Calculated properties

At the r²SCAN level, Fe2Co [I4/mmm, No. 139] shows a Fe 3d PDOS at EF (states/eV/Fe atom) of 0.27 and a Co 3d PDOS at EF (states/eV/Co atom) of 0.11.
At the r²SCAN level, K2Ag2SiS4 [Fddd] shows an average QTAIM atomic volume of K of 21.7 Å3, an average QTAIM atomic volume of Ag of 23.4 Å3, an average QTAIM atomic volume of Si of 5.9 Å3 and an average QTAIM atomic volume of S of 31.1 Å3.
At the r²SCAN level, SrHgF5 [C2/c, No. 15] shows a NN Hg–F separation of 2.03 Å and a NN Sr–F separation of 2.40 Å.
According to r²SCAN, Hf2ZrAgN [P4/mmm, No. 123] has an unscreened free-carrier plasma energy ħω_p of 4.06 eV, a minimum Drude plasma frequency over polarization directions of 3.96 eV, a lowest plasmon frequency of 15.54 eV, a total solar absorptance of an opaque surface of 49 %, a luminous transmittance T_lum for a 10 nm thin film of 24 % and a hyperbolic spectral bandwidth Δ(ħω) of 0.00 eV.
At the r2SCAN+rVV10 level, Sr3AlP3 [Pnma] shows a hydrostatic pressure coefficient of the energy gap of -42.3 meV/GPa, a calculated slope of Eg versus the natural logarithm of volume of 1.99 eV, a calculated derivative of the smallest direct gap with respect to ln V of 1.99 eV and a hydrostatic bulk modulus of 47.2 GPa.
At the HSE06 level, BaTiTe3 [C2221, No. 20] shows a calculated band gap Eg of 0.00 eV.
At the r²SCAN level, ZrCo5Zn7 [Imm2, No. 44] shows a ⟨q_Bader⟩(Zr) of 1.61 e, a ⟨q_Bader⟩(Co) of -0.27 e and a ⟨q_Bader⟩(Zn) of -0.03 e.
According to r²SCAN, Ca2Sc4Sb3O2 [I4/mmm, No. 139] has an average QTAIM atomic volume of Ca of 14.3 Å3, an average QTAIM atomic volume of Sc of 11.7 Å3, an average QTAIM atomic volume of Sb of 43.3 Å3 and an average QTAIM atomic volume of O of 14.7 Å3.
According to r2SCAN+rVV10, Rb2SnTeS5 [Cmc21] has an occupation n_4p per Rb atom of 6.0, a DOS-weighted average of E − E_VBM over occupied Rb 4p states of -10.02 eV, an occupation n_5s per Sn atom of 1.2, a DOS-weighted average of E − E_VBM over occupied Sn 5s states of -8.28 eV, an occupation n_5p per Sn atom of 2.0 and an occupation n_5s per Te atom of 1.9.
According to r²SCAN, Ca2MgRh2In3 [Cm] has an unscreened free-carrier plasma energy ħω_p of 4.06 eV, a minimum Drude plasma frequency over polarization directions of 2.15 eV, a lowest plasmon frequency of 11.65 eV, a −ε1/ε2 at 633 nm of 0.48, a total solar absorptance of an opaque surface of 38 % and a luminous transmittance T_lum for a 10 nm thin film of 35 %.
According to r²SCAN, YGa2 [I41/amd, No. 141] has a plasma frequency of 4.75 eV, a Fermi-surface rms average of vF of 6.53 ×10⁵ m/s, an electrical resistivity times electron MFP of 14.8 ×10⁻¹⁶ Ω m², a minimum plasma energy ħω_p of 4.64 eV, a maximum plasma frequency of 4.81 eV and a product of bulk resistivity and mean free path (ρ0λ) along the optimal axis of 14.7 ×10⁻¹⁶ Ω m².
At the r2SCAN with spin–orbit coupling level, Na2CaZn2Se4 [C2/m, No. 12] shows a valence-band spin splitting of 0.00 meV, a valence-band spin-splitting constant of 0.00 eV Å, a CB spin splitting of 0.00 meV and a coefficient α of the linear-in-k spin splitting in the conduction band of 0.00 eV Å.
According to r2SCAN with spin–orbit coupling, BaBS3 [P1, No. 1] has a valence-band spin splitting of 0.00 meV and a CB spin splitting of 0.00 meV.
At the r²SCAN level, LaPdGa3Ge [I4mm, No. 107] shows a reflectivity at 450 nm of 58 %, a reflectivity at 550 nm of 57 %, a reflectivity at 633 nm of 53 % and a reflectivity at 650 nm of 53 %.
At the r²SCAN level, Ca4Pd [Ibam] shows an ε2 at 0.5 eV excluding the intraband (Drude) term of 97, an ε2 at 0.75 eV excluding the intraband (Drude) term of 49, an ε2 at 1 eV excluding the intraband (Drude) term of 24, an ε2 at 1.25 eV excluding the intraband (Drude) term of 13, an ε2 at 1.5 eV excluding the intraband (Drude) term of 7.9 and an ε2 at 2 eV excluding the intraband (Drude) term of 3.3.
According to r²SCAN, Ba2SrTaO6 [P21/c, No. 14] has a heat of formation of -2.99 eV/atom.
At the r2SCAN+rVV10 shifted to the HSE06 gap level, CsNaPuBr6 [P-31c, No. 163] shows a no(589 nm) of 1.82 and an index of refraction along c at a wavelength of 589 nm of 1.79.
At the r²SCAN level, EuNiGe3 [I4mm, No. 107] shows a plasma frequency of 3.56 eV, a Fermi-surface rms average of vF of 4.52 ×10⁵ m/s, an electrical resistivity times electron MFP of 19.5 ×10⁻¹⁶ Ω m², a minimum plasma energy ħω_p of 2.53 eV, a maximum plasma frequency of 3.97 eV and a product of bulk resistivity and mean free path (ρ0λ) along the optimal axis of 16.1 ×10⁻¹⁶ Ω m².
According to r²SCAN, Y3GaO6 [Cmc21, No. 36] has an electron effective mass along c of 0.49 m_e, a conduction-band effective mass along a of 0.50 m_e and an electron m* (∥ b) of 0.52 m_e.
At the r2SCAN+U level, FeTaO4 [C2/m, No. 12] shows a valence-band separation Ev1 − Ev2 within the VBM spin channel of 0.13 eV.
According to HSE06, NpSnF6 [Fm-3m, No. 225] has a calculated band gap Eg of 3.76 eV.
According to r²SCAN, NiPd3 [P4/mmm, No. 123] has a volume of 13.9 A^3/atom.
At the r²SCAN level, IrPd3Sn4 [Pm, No. 6] shows an optical dielectric constant (real part, 633 nm) of 0.99 and an imaginary part of the relative permittivity at 633 nm of 23.
According to r2SCAN+rVV10 shifted to the HSE06 gap, Ba2SrBi2 [Cmc21, No. 36] has a calculated absorption threshold measured from the band-gap energy of 0.13 eV, a direct absorption onset at α = 10 μm⁻¹ of 2.10 eV, a direct absorption coefficient at 589 nm of 10 per μm and an ideal solar cell efficiency for a 0.5 μm thick absorber with direct absorption only of 29.1 %.